tetragonal MgPd₄Al₃ in P4/mmm
functional: r2SCAN
free-carrier plasma frequency: 7.69 eV
rms band velocity at the Fermi level: 10.0 ×10⁵ m/s
interconnect figure of merit ρλ: 8.55 ×10⁻¹⁶ Ω m²
smallest principal plasma frequency: 7.49 eV
maximum plasma frequency: 7.79 eV
ρλ along the most favorable axis: 8.28 ×10⁻¹⁶ Ω m²

Ca2Cu3Si in P63/mmc
functional: r2SCAN
remark: metallic, and in good metals electrons carry most of the heat
bulk modulus divided by modulus of rigidity: 1.78
longitudinal wave speed cL: 5.25 km/s
speed of sound (transverse waves): 2.97 km/s
Debye-averaged speed of sound: 3.31 km/s
Debye temperature TD: 383 K
lower limit of lattice thermal conductivity: 0.94 W/(m K)

cubic Rb₂UPuO₆ in Fm-3m
functional: r²SCAN+U
magnetization M: 0.40 Bohr magnetons per atom

rhombohedral Ca₃PuO₆ in R-3
functional: r²SCAN+U
EFG tensor eigenvalue Vzz for Ca: -2.29 ×10²¹ V/m²
EFG asymmetry parameter η at the Ca site: 0.22
magnitude of e²qQ/h at the Ca site: 2.26 MHz
highest Ca NQR frequency: 0.483 MHz

orthorhombic C₄H₆CuO₅ in Pmn2₁
functional: r²SCAN+rVV10
elastic modulus c11: 79.4 GPa
elastic modulus c12: 14.9 GPa
elastic modulus c13: 24.0 GPa
elastic modulus c22: 26.4 GPa
elastic modulus c23: 12.1 GPa
elastic modulus c33: 24.8 GPa

tetragonal MnPt₉Zn₂ in P4/mmm
functional: r2SCAN
elastic modulus c11: 308 GPa
elastic modulus c12: 192 GPa
elastic modulus c13: 196 GPa
elastic modulus c33: 305 GPa
elastic modulus c44: 102 GPa
elastic modulus c66: 102 GPa

triclinic MgNb₄VO₁₂ in P1
functional: HSE06
theoretical band gap: 1.36 eV

rhombohedral CaCu₂Al in R-3m
functional: r2SCAN
B0: 62 GPa

tetragonal YPt₂In₇ in I4/mmm
functional: r2SCAN
Im ε_inter at ħω = 3 eV: 14
Im ε_inter at ħω = 5 eV: 6.7

Co3Mn(PO4)4 in Pm
functional: r²SCAN+U
conduction-band effective mass: 4.90 mₑ

K7Au3O2 in I4/mmm
functional: r²SCAN shifted to the HSE06 gap
long-wavelength refractive index: 2.02
optical dielectric constant: 4.09
optical constant n at 589 nm: 2.23
birefringence in the long-wavelength limit: 0.034
birefringence at 589 nm: 0.141
energy at which direct absorption first reaches 1 per micrometre: 1.64 eV

monoclinic K₃Ba₂NpO₆ in C2/m
functional: r²SCAN+U
Np-site μ_spin magnitude (incl. SOC): 1.73 μ_B
total spin magnetic moment with spin-orbit coupling: 1.88 μB per formula unit